Computed values

the gas-phase dissociative ionization e⁻ + ZnCl(OSiH3) → ZnCl⁺ + SiH3O + 2 e⁻; ωB97M-V//ωB97X-D3(BJ) (remark: not checked against measurements); thermochemical threshold at 0 K 13.22 eV
cleavage of the Si–H bond in SiH(SiH3)2-H (Si cluster model) by aqueous HF2⁻, 1 further explicit water, etchant at 1 mol/L, associative path; r²SCAN-D4/SMD//B3LYP-D4 (remark: this method missed its lab check; the change with temperature is unreliable; B3LYP-D4 and ωB97M-V disagree, so the saddle may be misplaced; with so few waters the separated reactants lie too high, so the etchant seems too reactive); log10 of the per-bond transition state theory rate in s⁻¹ at 80 °C in 1 M etchant -1.1
amorphous InGaZnO4 (cooled at 3 K/ps), O atom (bonded to 1 In and 2 Ga at 1.84 to 2.24 Å), defect-free, quenched sample 3; r²SCAN (remark: such values missed their lab check; a learned potential made the glass); ¹⁷O quadrupole coupling constant (C_Q) 4.16 MHz; EFG asymmetry parameter η 0.16
loss of one N atom from adsorbed CH2N to the Cu(111) surface, leaving CH2* and N*; harmonic transition-state theory on rev-vdW-DF2 (remark: this method missed its lab check on barriers); log10 k_f(200 °C) in s⁻¹ -11.5; log10 k_f(300 °C) in s⁻¹ -7.4; log10 k_f(400 °C) in s⁻¹ -4.5; log₁₀(k_−1/s⁻¹), reverse step, per site with θ = 1 for each reacting adsorbate, T = 300 °C 8.6
an isolated pair of neutral Ne and Se atoms, lowest electronic state found, relative to the separate atoms; scalar-relativistic LDA (remark: not checked against measurements); potential energy of interaction with the atoms 0.15 Å apart 11253.3 eV; potential energy of interaction with the atoms 0.2 Å apart 6518.4 eV; potential energy of interaction with the atoms 0.25 Å apart 4156.5 eV; potential energy of interaction with the atoms 0.3 Å apart 2729.2 eV; potential energy of interaction with the atoms 0.35 Å apart 1851.3 eV; potential energy of interaction with the atoms 0.4 Å apart 1295.1 eV
Mo (Im-3m, #229), freestanding 1.1-nm-thick (100)-oriented thin film, conduction along [001] at 300 K, 7 atomic planes thick; RPBE on rescaled r²SCAN geometries (remark: not checked against measurements; functionals differ widely on its moments); ballistic conductance per unit width 14.9 G₀/nm; conductance per unit cross-section in the ballistic limit 1.04 ×10¹⁵ S/m²; bulk-normalized ballistic conductance per area 0.834; conductivity ratio σ/σ_bulk assuming equal, constant relaxation times 0.442
non-crystalline SiO2 with 1 mol of OH per 6 mol of Si (simulation cell Si36O75H6), one N2 molecule, most stable site in a single supercell, center 3.08 Å from the nearest unperturbed host atom, shortest guest–host distance d(N–H) = 2.91 Å, static; r²SCAN+rVV10 (remark: the glass is a bond-switching model); maximum guest harmonic frequency in the frozen-host approximation 2490 cm-1; 2nd highest guest harmonic frequency in the frozen-host approximation 120 cm-1; harmonic vibrational frequency of the guest's 3rd highest mode with the glass atoms frozen 110 cm-1; 4th largest harmonic wavenumber of the guest species with the host immobilized 100 cm-1; 5th largest harmonic wavenumber of the guest species with the host immobilized 90 cm-1; 6th largest harmonic wavenumber of the guest species with the host immobilized 50 cm-1
P42/nmc HfO2 containing 12.5 cation% W and compensating cation vacancies on 6.25% of the cation sites, zero external stress, random alloy modelled by one Hf26W4O64 SQS; r²SCAN (remark: not checked against measurements; the tetragonal cell is distorted, and is tetragonal only on average); theoretical bandgap energy (counting any defect levels) 2.96 eV
substitutional Mn on the Mo site at the (112)[1-10] symmetric tilt grain boundary of C11b MoSi2, solute coverage 4.89 atoms/nm²; DFT-LDA (remark: the functionals differ on the solute's moment); local magnetic moment on the Mn solute 0.00 μ_B
a-In–Ga–Zn–O with cation ratio In:Ga:Zn = 2:1:1, O atom (bonded to 4 In; 3.87 Å from the defect) at interstitial H (charge -1; as a hydroxyl; nearest metals Ga at 2.4 Å, In at 2.7 Å, In at 2.7 Å, In at 2.8 Å and In at 2.8 Å); HSE06 on r²SCAN geometries (remark: such values missed their lab check; a learned potential made the glass; metals trap two of the electrons, and in HSE06 such forms are almost never as stable as charge +1); ¹⁷O quadrupole coupling constant (C_Q) 2.74 MHz
O vacancy that has trapped two H in amorphous In–Zn oxide of composition In:Zn = 1:5, averaged over sites; HSE (remark: a learned potential made the glass; not checked against measurements; a larger cell would probably lower r2SCAN's barrier at most sites); lowest single-step E_a (2 M–H → M–H + O–H, q = 0) 1.19 eV
ZrTiAs (I4/mmm), r2SCAN structure; r²SCAN + SOC + Boltzmann transport with a constant mean free path (remark: not checked against measurements); Δρ_⊥/ρ_0 (orbital, averaged over three axes, Bλ = 100 T·nm) 3.2 %; Δρ_⊥/ρ_0 (orbital, averaged over three axes, Bλ = 1000 T·nm) 72 %; longitudinal orbital magnetoresistance Δρ/ρ at Bℓ = 100 T nm, averaged over three axes 1.4 %; longitudinal orbital magnetoresistance Δρ/ρ at Bℓ = 1000 T nm, averaged over three axes 26 %
a-In-Ga-O (cation ratio In:Ga = 2:1), In atom (bonded to 5 O; 3.92 Å from the defect) at an O vacancy holding one H (charge +1; as H on metal; the missing O was bonded to 2 In and 1 Ga; nearest metals In at 2.0 Å, In at 2.1 Å, Ga at 2.8 Å, In at 3.1 Å and Ga at 3.2 Å); r²SCAN (remark: such values missed their lab check, which had only other elements; a learned potential made the glass; includes a lasting rearrangement of the glass; the sign means little, as η is near 1); quadrupole coupling constant C_Q of ¹¹⁵In 299 MHz; EFG asymmetry parameter η 0.94
β-Ga2O3, defect pair of an O vacancy and C replacing O (V(O)–C(O)), charge +1, spin 1/2, on the O site with 3 Ga at a mean 1.91 Å and the O site with 4 Ga at a mean 2.01 Å, about Cs symmetry, nucleus: Ga with 4 O at 1.84 to 1.88 Å, 3.17 Å from the atom with the most spin; PBEsol on HSE06 geometries (remark: this charge is never the stable one); e²qQ/h for ⁶⁹Ga 19.7 MHz; Voronoi spin population of the atom 0.004 electrons
CN adlayer on the Si-terminated HfSi(210) surface (b < c < a), A = 1.07 nm²; optB88-vdW//rev-vdW-DF2 (remark: not checked against measurements; at best metastable in rev-vdW-DF2; lies above a mixture of thinner and denser layers in rev-vdW-DF2); average formation energy ΔE_form per adsorbed species at 8.4 adsorbates/nm², with gaseous CH4, NH3 and H2 as references 2.39 eV
hydroxylated α-Al2O3(0001) with 15.3 bridging OH/nm², reaction O-H* + O-ZnEt* → (O)2Zn* + C2H6 (later ligand exchange; following O-H* + ZnEt2 → O-ZnEt* + C2H6; the grafted Zn is bonded to one O and two OH of the surface), surface supercell of 1.37 nm²; transition-state theory on rev-vdW-DF2//r²SCAN+rVV10 (remark: r2SCAN+rVV10 missed its lab check on barriers); log10 of the rate constant in s⁻¹ at 100 °C -5.7; log10 of the rate constant in s⁻¹ at 200 °C -1.8; log10 of the rate constant in s⁻¹ at 300 °C 0.7; log10 of the rate constant in s⁻¹ at 400 °C 2.5